First-principles data

2H-tungsten disulfide, Au_W; DD-RSH-CAM; r_min(Au–S), charge state q = +1 2.35 Å; Au displacement from the ideal lattice site, charge state +1 0.48 Å; r_min(Au–S), charge state q = 0 2.35 Å; Au displacement from the ideal lattice site, charge state 0 0.50 Å; r_min(Au–S), charge state q = -1 2.38 Å; Au displacement from the ideal lattice site, charge state -1 0.62 Å